Computed values

cubic ruthenium monoaluminide (#221), random substitution of aluminum by sulfur, Al-site fraction 6%, overall site fraction 2.8/100; DFT (PBEsol); d_min(S–S): 3.21 angstrom; d_min(S–Al): 2.92 angstrom; d_min(S–Ru): 2.31 angstrom; d_min(Al–Al): 2.78 angstrom; d_min(Al–Ru): 2.47 angstrom; d_min(Ru–Ru): 2.76 angstrom
hexagonal tungsten monocarbide (#187), random substitution of carbon by sulfur, C-site fraction 6%, overall site fraction 2.9/100; DFT (PBEsol); d_min(S–S): 4.13 angstrom; d_min(S–C): 2.80 angstrom; d_min(S–W): 2.27 angstrom; d_min(C–C): 2.80 angstrom; d_min(C–W): 2.14 angstrom; d_min(W–W): 2.75 angstrom